Relaxed structures from a DFT study of an O vacancy in amorphous In-Ga-Zn oxide (In:Ga:Zn = 1:1:4)

They can include metastable forms and reference structures, such as a clean host or a free molecule. Learned potentials proposed many of the starting structures, and made any amorphous part.

A periodic cell (Ga12In12O83Zn48, charge +2), relaxed in r2SCAN:
155
Lattice="12.4251 0 0 0 12.4251 0 0 0 12.4251" pbc="T T T"
Zn 3.836 4.362 0.083
Zn 5.873 9.18 0.168
O 4.068 0.612 0.294
Zn 5.749 1.665 0.298
Zn 10.726 3.347 0.532
O 2.332 10.808 0.607
O 9.984 10.142 0.655
O 1.929 3.631 0.786
O 5.547 3.617 0.762
Zn 7.469 4.173 0.787
Ga 10.654 8.457 0.815
Ga 1.228 12.353 0.848
O 11.161 5.202 1.04
O 3.144 5.965 1.133
O 4.29 8.496 1.111
In 0.909 5.573 1.194
O 0.033 8.434 1.155
O 11.839 12.14 1.159
Zn 7.509 7.146 1.351
O 8.947 0.171 1.49
O 9.473 7.325 1.634
O 7.127 9.103 1.584
Zn 8.424 10.575 1.627
O 10.693 2.389 2.137
Ga 10.608 0.595 2.244
Zn 3.463 10.046 2.163
Zn 4.159 0.688 2.304
O 1.743 0.898 2.26
O 6.043 1.33 2.273
Ga 1.966 2.738 2.386
O 8.299 4.589 2.563
Zn 10.076 5.727 2.583
Zn 5.465 3.188 2.721
In 4.094 7.002 2.717
O 6.25 6.792 2.884
Zn 7.559 0.465 3.013
O 3.653 2.528 3.087
O 0.915 6.505 3.05
Zn 9.345 3.162 3.34
In 0.673 8.546 3.258
O 2.844 8.667 3.352
O 7.831 10.993 3.381
O 3.821 11.559 3.404
O 0.999 3.782 3.494
Zn 6.65 8.721 3.498
O 0.759 10.626 3.593
Zn 1.896 12.103 3.943
O 10.758 0.199 3.998
Zn 7.218 5.434 4.015
O 11.087 8.87 3.993
O 8.186 1.804 4.296
O 5.892 3.949 4.431
O 9.719 6.138 4.416
Zn 1.683 5.419 4.476
In 11.428 10.826 4.711
Zn 0.078 2.686 4.775
O 10.65 3.26 4.846
O 3.636 6.482 4.79
Ga 9.867 7.883 4.941
Zn 3.171 2.341 4.98
O 8.127 8.643 4.987
O 1.546 1.224 5.08
O 5.463 8.797 5.113
Ga 8.092 10.601 5.117
Zn 4.79 11.826 5.14
Zn 9.849 1.413 5.234
Zn 6.618 2.262 5.353
In 3.42 8.747 5.376
Zn 10.866 5.059 5.563
O 4.817 1.418 5.669
O 6.678 11.677 5.665
O 2.757 4.102 5.813
In 4.723 4.996 5.869
O 0.266 5.784 5.972
O 6.826 5.88 6.019
O 1.432 8.633 5.994
O 9.672 10.723 6.066
O 3.318 10.833 6.208
O 0.013 11.546 6.463
In 6.671 7.899 6.599
O 10.505 7.862 6.706
Zn 0.061 7.582 6.772
O 0.258 2.897 6.864
Zn 1.449 10.327 6.906
O 10.321 1.232 7.035
In 0.941 0.948 7.121
O 7.347 2.878 7.118
Zn 7.956 4.778 7.207
O 9.871 4.904 7.308
Zn 4.369 2.049 7.429
In 1.368 4.636 7.354
Zn 6.95 11.501 7.492
Zn 10.763 11.858 7.469
Zn 9.343 9.197 7.659
O 7.356 9.547 7.701
Zn 10.989 3.263 7.792
O 4.614 4.083 7.841
O 2.851 0.914 8.005
Zn 8.683 1.768 7.951
Zn 3.793 11.528 7.97
Zn 3.973 7.171 8.509
O 5.873 7.151 8.505
O 4.042 9.084 8.496
O 2.498 5.993 8.644
In 10.493 6.409 8.65
O 8.07 0.103 8.744
Zn 6.231 3.329 8.759
O 12.253 4.752 8.815
O 10.363 10.518 8.845
O 5.512 11.432 8.789
O 12.248 7.662 8.853
O 1.205 10.365 8.864
O 12.421 0.554 9.03
O 8.917 7.706 9.019
O 5.229 1.788 9.223
O 9.868 2.602 9.288
O 7.458 4.646 9.371
Zn 11.929 9.471 9.444
In 5.984 9.45 9.463
Zn 3.632 4.585 9.551
Zn 2.789 9.627 9.79
Ga 9.11 11.503 9.847
Zn 6.335 0.35 9.914
Zn 3.416 1.404 9.924
Zn 1.249 6.898 9.98
Ga 1.019 11.881 10.107
Zn 11.224 1.557 10.178
O 2.953 11.796 10.208
Zn 8.91 3.834 10.408
In 6.494 6.167 10.416
O 10.26 5.307 10.521
Ga 12.002 4.665 10.632
Ga 8.652 8.53 10.647
O 8.032 10.261 10.557
O 2.999 3.142 10.653
O 4.467 5.79 10.97
O 6.789 8.139 11.027
O 10.079 0.101 11.096
O 2.231 8.278 11.06
O 12.37 10.548 11.164
O 4.902 10.177 11.298
O 11.921 2.98 11.383
O 0.806 5.726 11.469
O 10.189 7.974 11.48
O 1.101 0.673 11.602
O 6.952 0.797 11.583
Zn 1.427 2.593 11.656
Ga 3.777 11.478 11.866
Zn 3.56 7.269 12.115
O 8.862 3.121 12.227
Zn 9.736 6.124 12.214
Ga 11.007 11.325 12.182
Zn 8.647 1.177 12.288
O 7.705 5.885 12.253
Zn 1.141 9.312 12.307

A periodic cell (Ga12In12O83Zn48, charge +2), relaxed in HSE06:
155
Lattice="12.4251 0 0 0 12.4251 0 0 0 12.4251" pbc="T T T"
Zn 3.849 4.359 0.072
Zn 5.866 9.18 0.191
O 4.058 0.612 0.312
Zn 5.744 1.652 0.306
Zn 10.722 3.355 0.533
O 9.965 10.152 0.627
O 2.326 10.816 0.609
O 1.909 3.627 0.807
O 5.553 3.614 0.768
Zn 7.473 4.186 0.778
Ga 10.632 8.473 0.794
Ga 1.224 12.359 0.844
O 11.16 5.208 1.031
O 3.143 5.954 1.122
O 0.004 8.484 1.143
O 4.276 8.49 1.115
O 11.837 12.137 1.148
In 0.907 5.552 1.18
Zn 7.508 7.148 1.345
O 8.96 0.181 1.481
O 9.47 7.34 1.623
O 7.118 9.099 1.608
Zn 8.421 10.573 1.631
O 10.694 2.387 2.133
Ga 10.615 0.597 2.237
Zn 3.438 10.038 2.173
Zn 4.176 0.668 2.315
O 1.697 0.901 2.267
O 6.05 1.317 2.275
Ga 1.962 2.729 2.395
O 8.304 4.595 2.566
Zn 10.071 5.749 2.572
Zn 5.45 3.165 2.719
In 4.074 6.992 2.699
O 6.224 6.776 2.863
Zn 7.585 0.479 3.01
O 0.904 6.514 3.008
O 3.646 2.495 3.086
In 0.647 8.545 3.212
Zn 9.351 3.164 3.342
O 2.822 8.647 3.351
O 7.872 11.016 3.383
O 3.809 11.551 3.413
O 1.035 3.785 3.519
Zn 6.646 8.667 3.517
O 0.77 10.6 3.628
Zn 1.879 12.113 3.935
O 10.77 0.187 3.985
Zn 7.181 5.42 3.998
O 11.097 8.879 4.007
O 8.194 1.812 4.304
O 5.872 3.937 4.43
O 9.758 6.161 4.408
Zn 1.689 5.444 4.462
O 3.62 6.439 4.747
In 11.433 10.828 4.71
Zn 0.098 2.707 4.796
O 10.665 3.267 4.846
Ga 9.872 7.895 4.947
Zn 3.169 2.336 4.981
O 8.121 8.637 4.994
O 1.545 1.219 5.099
O 5.441 8.735 5.128
Ga 8.092 10.588 5.105
Zn 9.875 1.418 5.217
Zn 4.782 11.827 5.155
Zn 6.622 2.271 5.363
In 3.411 8.743 5.357
Zn 10.867 5.071 5.562
O 4.819 1.416 5.684
O 6.67 11.629 5.669
O 2.772 4.083 5.85
In 4.717 4.99 5.859
O 0.283 5.783 5.966
O 6.818 5.876 6.001
O 1.492 8.605 6.082
O 9.671 10.71 6.05
O 3.342 10.815 6.238
O 0.021 11.546 6.461
In 6.652 7.881 6.621
O 10.514 7.87 6.704
Zn 0.067 7.574 6.777
O 0.268 2.899 6.883
Zn 1.463 10.333 6.904
O 10.324 1.222 7.023
In 0.933 0.952 7.129
O 7.363 2.884 7.121
Zn 7.957 4.787 7.206
In 1.369 4.643 7.348
O 9.877 4.924 7.31
Zn 4.352 2.07 7.434
Zn 10.753 11.843 7.438
Zn 6.952 11.467 7.495
Zn 9.334 9.188 7.658
O 7.339 9.516 7.722
Zn 10.995 3.282 7.793
O 4.621 4.093 7.835
Zn 8.699 1.761 7.945
O 2.838 0.929 8.015
Zn 3.794 11.559 7.987
O 5.874 7.072 8.468
Zn 3.984 7.157 8.545
O 2.496 5.98 8.646
O 4.084 9.059 8.584
O 8.075 0.097 8.731
Zn 6.233 3.34 8.737
In 10.498 6.414 8.654
O 12.265 4.763 8.814
O 10.357 10.521 8.834
O 5.515 11.445 8.791
O 12.237 7.664 8.863
O 1.21 10.38 8.867
O 0.014 0.567 9.036
O 8.923 7.695 9.014
O 5.223 1.805 9.223
O 9.878 2.607 9.277
O 7.455 4.643 9.385
Zn 11.933 9.487 9.428
In 5.984 9.494 9.503
Zn 3.636 4.584 9.551
Zn 2.773 9.627 9.791
Ga 9.11 11.501 9.838
Zn 6.35 0.38 9.893
Zn 3.419 1.42 9.927
Zn 1.243 6.887 9.976
Ga 1.024 11.891 10.109
Zn 11.223 1.558 10.173
O 2.954 11.795 10.217
Zn 8.92 3.839 10.401
In 6.496 6.174 10.395
O 10.268 5.312 10.511
O 8.032 10.257 10.538
Ga 12 4.665 10.626
Ga 8.64 8.527 10.628
O 3.009 3.154 10.677
O 4.48 5.803 10.954
O 6.779 8.141 11.008
O 10.076 0.097 11.082
O 2.218 8.277 11.063
O 12.365 10.565 11.155
O 4.937 10.224 11.337
O 11.923 2.985 11.377
O 0.799 5.719 11.471
O 10.165 7.976 11.474
O 1.117 0.679 11.604
O 6.95 0.818 11.573
Zn 1.424 2.604 11.665
Ga 3.77 11.488 11.876
Zn 3.552 7.263 12.109
O 8.866 3.127 12.223
O 7.699 5.896 12.24
Zn 9.732 6.128 12.203
Ga 11 11.333 12.174
Zn 8.642 1.181 12.281
Zn 1.131 9.327 12.292

A periodic cell (Ga12In12O83Zn48, charge +2), relaxed in r2SCAN:
155
Lattice="12.4251 0 0 0 12.4251 0 0 0 12.4251" pbc="T T T"
O 4.056 0.544 0.185
Zn 5.713 1.64 0.267
Zn 3.894 4.506 0.343
Zn 5.858 9.181 0.281
Zn 10.679 3.338 0.561
O 2.306 10.78 0.576
O 2.029 3.652 0.719
O 10.001 10.11 0.705
O 5.538 3.596 0.817
Zn 7.46 4.131 0.85
Ga 1.211 12.341 0.789
Ga 10.708 8.433 0.885
O 11.133 5.184 1.108
O 11.811 12.198 1.095
O 3.065 6.061 1.238
O 0.092 8.388 1.184
O 4.239 8.52 1.161
In 0.854 5.612 1.264
Zn 7.49 7.135 1.416
O 8.919 0.158 1.456
O 9.467 7.315 1.651
O 7.105 9.092 1.701
Zn 8.446 10.533 1.691
Ga 10.571 0.6 2.216
Zn 4.093 0.685 2.208
O 1.755 0.916 2.176
O 6.003 1.292 2.236
O 10.655 2.395 2.172
Zn 3.386 10.058 2.209
Ga 1.974 2.757 2.333
O 8.258 4.59 2.616
Zn 10.038 5.72 2.64
Zn 5.485 3.127 2.787
In 4.04 7.067 2.838
O 6.195 6.768 2.938
Zn 7.544 0.484 2.995
O 3.64 2.531 3.078
O 0.844 6.517 3.139
Zn 9.303 3.16 3.369
O 0.981 3.808 3.417
In 0.676 8.558 3.411
O 7.899 11.056 3.414
O 3.758 11.61 3.37
O 2.85 8.718 3.482
O 0.665 10.67 3.515
Zn 6.578 8.677 3.58
Zn 1.825 12.118 3.91
O 10.697 0.219 3.976
O 10.987 8.871 3.955
Zn 7.186 5.441 4.083
O 8.124 1.813 4.318
O 5.876 3.956 4.482
Zn 1.629 5.409 4.537
O 9.622 6.135 4.464
Zn 0.034 2.715 4.713
In 11.332 10.829 4.658
O 10.612 3.274 4.86
O 3.541 6.455 4.873
O 1.464 1.256 5.02
Zn 3.122 2.312 4.957
Ga 9.802 7.894 4.956
O 8.056 8.645 5.029
Ga 8.04 10.601 5.136
Zn 4.708 11.854 5.097
Zn 9.809 1.415 5.236
O 5.381 8.757 5.162
Zn 6.578 2.252 5.413
Zn 10.798 5.065 5.615
In 3.336 8.731 5.595
O 4.77 1.432 5.69
O 6.58 11.628 5.667
O 1.176 8.679 5.771
O 2.698 4.037 5.865
In 4.651 4.965 5.9
O 0.219 5.742 6.041
O 9.62 10.715 6.077
O 3.179 10.917 6.125
O 6.715 5.904 6.154
O 12.338 11.598 6.389
O 10.438 7.834 6.718
In 6.577 7.929 6.666
Zn 0.004 7.566 6.779
Zn 1.31 10.336 6.787
O 0.164 2.885 6.862
In 0.864 0.952 7.077
O 10.21 1.228 7.053
O 7.265 2.864 7.192
Zn 7.863 4.764 7.293
O 9.78 4.876 7.345
Zn 4.25 2.116 7.432
In 1.307 4.562 7.436
Zn 6.841 11.446 7.489
Zn 10.709 11.854 7.462
Zn 9.315 9.165 7.677
Zn 10.895 3.221 7.802
O 3.507 8.77 7.834
O 7.343 9.53 7.754
O 2.781 0.869 7.908
O 4.578 4.115 7.9
Zn 3.726 11.544 7.872
Zn 8.592 1.732 8.007
Zn 3.919 7.03 8.483
O 7.951 0.045 8.748
O 2.427 5.899 8.721
In 10.457 6.36 8.687
Zn 6.142 3.281 8.84
O 5.76 7.378 8.766
O 1.054 10.339 8.753
O 10.307 10.509 8.84
O 5.388 11.27 8.787
O 12.149 4.73 8.854
O 12.211 7.627 8.854
O 12.348 0.517 9.004
O 8.912 7.694 9.088
O 5.1 1.728 9.222
O 9.793 2.568 9.33
O 7.345 4.639 9.448
Zn 2.649 9.445 9.416
Zn 11.838 9.422 9.449
In 6.129 9.434 9.617
Zn 3.559 4.532 9.675
Zn 3.248 1.294 9.841
Ga 9.057 11.492 9.832
Zn 6.204 0.287 9.887
Zn 1.197 6.854 10.005
O 2.888 11.632 10.109
Ga 0.955 11.816 10.053
Zn 11.201 1.546 10.184
O 2.552 3.024 10.183
Zn 8.845 3.821 10.444
O 10.2 5.28 10.581
In 6.441 6.157 10.564
O 8.039 10.215 10.589
Ga 11.954 4.638 10.678
Ga 8.706 8.486 10.74
O 2.259 8.3 10.957
O 10.036 0.066 11.082
O 4.41 5.715 11.101
O 12.331 10.509 11.148
O 6.87 8.1 11.213
O 4.959 10.131 11.321
O 11.872 2.95 11.431
O 1.133 0.636 11.529
O 6.916 0.863 11.486
O 0.729 5.737 11.524
O 10.263 7.957 11.53
Zn 1.403 2.589 11.64
Ga 3.72 11.386 11.779
Zn 3.49 7.323 12.165
Ga 10.971 11.298 12.174
Zn 8.604 1.148 12.253
O 8.823 3.093 12.262
O 7.687 5.844 12.342
Zn 9.725 6.114 12.276
Zn 1.134 9.276 12.274

A periodic cell (Ga12In12O83Zn48, charge +2), relaxed in HSE06:
155
Lattice="12.4251 0 0 0 12.4251 0 0 0 12.4251" pbc="T T T"
Zn 3.823 4.407 0.21
O 4.077 0.479 0.313
Zn 5.674 1.636 0.277
Zn 5.843 9.195 0.346
Zn 10.644 3.357 0.525
O 9.934 10.107 0.578
O 2.284 10.774 0.581
O 5.503 3.591 0.829
Zn 7.428 4.153 0.836
Ga 10.69 8.458 0.836
Ga 1.191 12.331 0.822
O 1.759 3.685 0.896
O 11.079 5.212 1.043
O 0.069 8.425 1.142
O 11.786 12.144 1.079
In 0.801 5.669 1.152
O 3.025 6.004 1.16
O 4.211 8.486 1.169
O 8.957 0.209 1.396
Zn 7.481 7.189 1.379
O 9.441 7.386 1.64
Zn 8.473 10.517 1.718
O 7.055 9.155 1.82
O 10.694 2.43 2.144
Ga 10.599 0.634 2.189
O 1.585 0.926 2.243
O 6.068 1.262 2.24
Zn 3.325 9.982 2.236
Zn 4.195 0.583 2.295
Ga 1.942 2.73 2.421
O 8.263 4.599 2.612
Zn 10.021 5.779 2.593
Zn 5.458 3.095 2.768
In 3.997 6.959 2.773
O 6.142 6.717 2.874
Zn 7.64 0.505 2.978
O 3.65 2.406 3.035
O 0.665 6.492 3.041
Zn 9.34 3.184 3.355
In 0.613 8.545 3.373
O 3.699 11.524 3.407
O 2.808 8.58 3.485
O 0.651 10.632 3.512
O 8.335 11.188 3.462
Zn 6.519 8.535 3.639
O 1.307 3.673 3.842
O 10.965 8.899 3.942
Zn 1.764 12.121 3.881
O 10.861 0.32 3.958
Zn 7.141 5.411 4.039
O 8.152 1.843 4.32
Zn 1.546 5.52 4.445
O 9.715 6.156 4.435
O 5.852 3.928 4.475
In 11.293 10.86 4.607
Zn 0.031 2.616 4.815
O 10.654 3.287 4.847
O 3.444 6.176 4.756
Zn 3.078 2.301 4.906
Ga 9.802 7.902 4.944
O 8.038 8.624 5.007
O 1.489 1.157 5.12
Ga 8.059 10.548 5.101
Zn 9.834 1.426 5.204
O 5.313 8.569 5.198
Zn 4.633 11.784 5.165
Zn 6.563 2.227 5.387
O 4.79 1.33 5.63
Zn 10.836 5.075 5.593
In 3.284 8.663 5.591
O 6.545 11.476 5.578
O 1.135 8.681 5.722
In 4.699 4.944 5.918
O 0.31 5.719 6.038
O 6.751 5.948 6.093
O 9.631 10.682 6.058
O 3.231 10.821 6.314
O 3.094 3.593 6.434
O 12.307 11.579 6.385
O 10.447 7.827 6.7
In 6.564 7.942 6.742
Zn 1.303 10.356 6.715
Zn 0.012 7.556 6.768
O 0.18 2.864 6.912
O 10.194 1.241 7.032
In 0.825 0.914 7.134
O 7.237 2.938 7.148
Zn 7.897 4.821 7.244
Zn 4.098 2.002 7.304
O 9.809 4.923 7.315
In 1.346 4.522 7.428
Zn 6.783 11.428 7.424
Zn 10.645 11.85 7.387
O 3.379 8.324 7.688
Zn 9.327 9.18 7.66
O 7.368 9.567 7.729
Zn 10.895 3.269 7.808
Zn 8.571 1.788 7.956
O 2.679 0.907 8.071
O 4.807 4.89 8.089
Zn 3.588 11.556 8.11
Zn 4.11 6.723 8.388
O 7.928 0.078 8.662
Zn 6.077 3.49 8.711
In 10.451 6.402 8.673
O 1.208 10.377 8.747
O 12.131 4.741 8.82
O 2.35 5.766 8.8
O 5.83 7.569 8.848
O 12.221 7.683 8.829
O 10.313 10.543 8.816
O 5.39 11.322 8.791
O 12.368 0.502 9.049
O 5.051 1.917 9.03
O 8.935 7.74 9.086
Zn 2.508 9.034 9.186
O 9.774 2.585 9.3
O 7.378 4.72 9.435
Zn 11.89 9.514 9.392
Zn 6.191 0.467 9.735
In 6.168 9.529 9.684
Zn 3.562 4.59 9.78
Ga 9.038 11.536 9.759
Zn 3.324 1.434 9.958
Zn 1.149 6.788 9.976
Ga 1.04 11.863 10.089
Zn 11.165 1.534 10.154
O 2.958 11.839 10.184
Zn 8.809 3.83 10.421
O 10.168 5.298 10.529
In 6.489 6.247 10.541
O 8.056 10.257 10.543
Ga 11.886 4.622 10.63
Ga 8.736 8.536 10.738
O 3.014 3.116 10.841
O 2.217 8.256 10.931
O 9.998 0.082 11.035
O 4.482 5.828 11.11
O 12.344 10.556 11.107
O 6.947 8.154 11.31
O 6.851 1.006 11.378
O 11.858 2.946 11.381
O 4.979 10.152 11.37
O 0.681 5.687 11.476
O 10.275 7.939 11.503
O 1.127 0.674 11.587
Zn 1.355 2.609 11.756
Ga 3.726 11.384 11.817
Zn 3.52 7.311 12.123
Ga 10.944 11.322 12.122
Zn 8.538 1.161 12.205
O 8.799 3.111 12.241
Zn 9.693 6.123 12.236
Zn 1.125 9.296 12.218
O 7.682 5.857 12.338

A periodic cell (Ga12In12O83Zn48, charge +2), relaxed in r2SCAN:
155
Lattice="12.4251 0 0 0 12.4251 0 0 0 12.4251" pbc="T T T"
O 4.084 0.643 0.304
Zn 5.767 1.681 0.288
Zn 4.003 4.513 0.254
Zn 5.863 9.232 0.257
O 2.263 3.553 0.504
Zn 10.738 3.361 0.596
O 9.889 10.156 0.599
O 2.312 10.848 0.563
O 5.624 3.625 0.838
Zn 7.515 4.208 0.846
Ga 10.625 8.499 0.842
Ga 1.185 12.385 0.757
O 11.126 5.225 1.113
O 4.264 8.5 1.115
O 11.809 12.128 1.117
O 3.085 5.995 1.235
O 12.412 8.532 1.219
In 0.885 5.48 1.335
Zn 7.485 7.208 1.397
O 8.984 0.27 1.452
O 9.438 7.378 1.678
Zn 8.437 10.586 1.721
O 7.06 9.198 1.767
Ga 2.159 2.73 2.132
Zn 3.381 10.067 2.141
Ga 10.63 0.611 2.232
O 1.64 0.961 2.165
O 10.86 2.421 2.236
Zn 4.262 0.626 2.294
O 6.126 1.282 2.263
O 8.311 4.623 2.622
Zn 10.079 5.799 2.651
Zn 5.543 3.128 2.771
In 4.064 7.044 2.764
O 6.219 6.76 2.898
Zn 7.675 0.521 3.047
O 3.711 2.467 3.047
O 1.059 3.882 3.041
O 0.823 6.541 3.146
In 0.624 8.583 3.339
Zn 9.374 3.219 3.37
O 2.812 8.7 3.361
O 3.738 11.583 3.387
O 8.412 11.203 3.496
Zn 6.595 8.601 3.62
O 0.687 10.666 3.608
Zn 1.79 12.183 3.84
O 10.948 0.375 4.008
Zn 12.36 2.566 4.039
O 11.023 8.912 4.029
Zn 7.214 5.433 4.072
O 8.218 1.881 4.346
O 5.885 3.955 4.46
Zn 1.612 5.413 4.52
O 9.736 6.143 4.489
In 11.321 10.89 4.699
O 10.745 3.305 4.798
O 3.602 6.504 4.811
O 1.398 1.368 4.9
Zn 3.103 2.359 4.916
Ga 9.86 7.891 5.003
O 8.102 8.645 5.022
Ga 8.107 10.582 5.148
Zn 4.701 11.837 5.137
O 5.429 8.726 5.196
Zn 9.903 1.485 5.262
Zn 6.608 2.277 5.389
In 3.373 8.721 5.392
O 4.783 1.428 5.616
Zn 10.914 5.045 5.634
O 6.616 11.598 5.583
O 2.679 4.112 5.742
In 4.668 5 5.86
O 1.355 8.642 5.951
O 0.285 5.771 6.063
O 6.804 5.885 6.062
O 9.659 10.739 6.147
O 3.292 10.768 6.169
O 12.405 11.601 6.417
In 6.655 7.886 6.698
Zn 0.059 7.57 6.841
O 10.485 7.865 6.763
Zn 1.384 10.361 6.832
In 0.855 1.029 6.984
O 10.292 1.26 7.064
O 0.23 2.941 7.09
O 7.294 2.877 7.166
Zn 7.927 4.769 7.25
O 9.839 4.894 7.344
Zn 4.296 2.055 7.373
Zn 6.893 11.494 7.435
In 1.378 4.592 7.473
Zn 10.8 11.899 7.544
Zn 9.326 9.216 7.695
O 7.327 9.56 7.743
O 2.799 0.783 7.773
O 4.548 4.098 7.796
Zn 10.96 3.286 7.882
Zn 3.758 11.423 7.943
Zn 8.658 1.782 7.981
Zn 3.947 7.217 8.537
O 5.838 7.16 8.595
O 4.037 9.138 8.559
O 8.004 0.103 8.701
O 2.482 6.053 8.677
In 10.473 6.412 8.698
Zn 6.134 3.351 8.77
O 1.143 10.356 8.812
O 5.48 11.468 8.761
O 12.208 4.919 8.904
O 12.224 7.691 8.898
O 10.322 10.533 8.88
O 12.332 0.514 8.972
O 8.878 7.705 9.058
O 5.067 1.832 9.217
O 9.823 2.602 9.346
O 7.384 4.626 9.436
In 5.977 9.526 9.548
Zn 11.871 9.475 9.462
Zn 3.579 4.588 9.586
Zn 3.189 1.37 9.664
Zn 2.665 9.589 9.759
Ga 9.041 11.528 9.827
Zn 6.255 0.427 9.852
O 2.411 3.107 9.868
Zn 1.181 6.852 10.03
Ga 0.954 11.87 10.044
Zn 11.236 1.57 10.182
O 2.906 11.791 10.159
Zn 8.864 3.837 10.461
In 6.47 6.185 10.478
O 10.199 5.312 10.587
O 7.985 10.272 10.557
Ga 11.957 4.695 10.708
Ga 8.627 8.543 10.683
O 4.432 5.704 11.043
O 10.033 0.115 11.067
O 6.761 8.162 11.117
O 2.181 8.28 11.086
O 12.333 10.555 11.155
O 6.963 1.025 11.441
O 11.895 2.992 11.429
O 4.981 10.296 11.372
O 1.06 0.694 11.513
Zn 1.442 2.63 11.459
O 10.166 7.981 11.513
O 0.759 5.735 11.592
Ga 3.751 11.542 11.821
Ga 10.945 11.33 12.149
Zn 8.648 1.211 12.233
Zn 3.46 7.28 12.172
O 8.895 3.156 12.306
O 7.673 5.924 12.316
Zn 9.713 6.144 12.272
Zn 1.089 9.333 12.328

A periodic cell (Ga12In12O83Zn48, charge +2), relaxed in HSE06:
155
Lattice="12.4251 0 0 0 12.4251 0 0 0 12.4251" pbc="T T T"
Zn 4.003 4.52 0.249
Zn 5.844 9.219 0.245
O 4.068 0.643 0.313
Zn 5.753 1.68 0.297
O 2.253 3.564 0.522
Zn 10.737 3.357 0.608
O 9.903 10.167 0.608
O 2.308 10.854 0.569
O 5.624 3.631 0.837
Zn 7.518 4.215 0.836
Ga 10.613 8.504 0.827
Ga 1.187 12.389 0.759
O 11.137 5.215 1.112
O 4.25 8.504 1.122
O 11.815 12.132 1.118
O 3.093 5.997 1.241
O 12.396 8.557 1.203
In 0.892 5.47 1.329
Zn 7.487 7.197 1.383
O 8.983 0.264 1.465
O 9.445 7.374 1.664
O 7.064 9.161 1.72
Zn 8.421 10.577 1.689
Ga 2.151 2.733 2.137
Ga 10.629 0.6 2.232
O 1.627 0.968 2.167
O 10.861 2.406 2.248
Zn 3.371 10.07 2.155
Zn 4.257 0.629 2.302
O 6.109 1.293 2.264
O 8.315 4.622 2.623
Zn 10.077 5.806 2.642
Zn 5.519 3.129 2.767
In 4.064 7.051 2.759
O 6.208 6.768 2.889
Zn 7.659 0.528 3.041
O 1.066 3.895 3.042
O 3.694 2.465 3.051
O 0.833 6.555 3.115
In 0.613 8.586 3.289
Zn 9.364 3.206 3.376
O 2.801 8.691 3.361
O 3.738 11.586 3.397
O 8.198 11.147 3.454
Zn 6.619 8.61 3.604
O 0.709 10.651 3.635
Zn 1.789 12.195 3.84
O 10.871 0.298 3.999
Zn 12.366 2.606 4.043
O 11.044 8.916 4.038
Zn 7.185 5.435 4.052
O 8.213 1.873 4.347
O 5.869 3.956 4.457
Zn 1.628 5.447 4.513
O 9.768 6.164 4.48
In 11.359 10.871 4.723
O 10.743 3.302 4.805
O 3.61 6.496 4.793
O 1.379 1.375 4.911
Zn 3.09 2.369 4.918
Ga 9.866 7.903 5.003
O 8.106 8.649 5.029
Ga 8.097 10.588 5.143
Zn 4.717 11.843 5.148
O 5.423 8.711 5.182
Zn 9.909 1.471 5.251
Zn 6.607 2.291 5.395
In 3.376 8.734 5.374
O 4.776 1.44 5.619
Zn 10.905 5.056 5.629
O 6.619 11.593 5.632
O 2.68 4.123 5.751
In 4.666 5.001 5.85
O 0.288 5.776 6.05
O 6.806 5.888 6.044
O 1.411 8.631 6.025
O 9.658 10.744 6.117
O 3.32 10.763 6.192
O 0 11.603 6.429
In 6.634 7.88 6.687
Zn 0.063 7.572 6.839
O 10.498 7.881 6.755
Zn 1.412 10.366 6.851
In 0.856 1.036 6.998
O 10.293 1.259 7.056
O 0.251 2.943 7.13
O 7.32 2.887 7.16
Zn 7.936 4.785 7.242
O 9.851 4.912 7.35
Zn 4.291 2.065 7.374
In 1.367 4.614 7.454
Zn 6.912 11.468 7.471
Zn 10.799 11.899 7.528
Zn 9.321 9.206 7.691
O 2.795 0.794 7.78
O 4.553 4.101 7.777
O 7.315 9.526 7.76
Zn 10.964 3.296 7.881
Zn 8.671 1.777 7.985
Zn 3.772 11.448 7.954
O 5.833 7.084 8.54
Zn 3.951 7.205 8.542
O 4.065 9.114 8.613
O 8.019 0.103 8.719
Zn 6.142 3.365 8.734
O 2.479 6.039 8.668
In 10.488 6.412 8.707
O 1.16 10.365 8.829
O 5.486 11.469 8.78
O 12.223 4.937 8.914
O 12.216 7.696 8.903
O 10.317 10.537 8.867
O 12.342 0.517 8.978
O 8.897 7.692 9.049
O 5.087 1.838 9.205
O 9.835 2.606 9.343
O 7.384 4.62 9.45
Zn 11.88 9.491 9.448
Zn 3.573 4.584 9.574
In 5.972 9.544 9.562
Zn 3.216 1.371 9.67
Zn 2.678 9.595 9.775
Ga 9.049 11.518 9.836
Zn 6.273 0.447 9.851
O 2.446 3.094 9.915
Zn 1.177 6.842 10.023
Ga 0.961 11.878 10.049
Zn 11.237 1.568 10.187
O 2.908 11.798 10.172
Zn 8.878 3.842 10.46
In 6.458 6.179 10.451
O 10.212 5.315 10.587
O 7.993 10.26 10.554
Ga 11.96 4.694 10.713
Ga 8.613 8.528 10.66
O 4.437 5.703 11.033
O 10.034 0.106 11.073
O 6.744 8.152 11.068
O 2.174 8.274 11.086
O 12.331 10.565 11.151
O 11.897 2.995 11.431
O 4.971 10.305 11.381
O 1.064 0.693 11.52
O 6.95 0.982 11.476
Zn 1.441 2.632 11.475
O 10.139 7.985 11.513
O 0.758 5.731 11.599
Ga 3.745 11.546 11.831
Zn 8.639 1.203 12.243
Zn 3.449 7.278 12.177
Ga 10.954 11.335 12.154
O 8.898 3.148 12.306
O 7.667 5.927 12.294
Zn 9.712 6.144 12.267
Zn 1.086 9.342 12.313
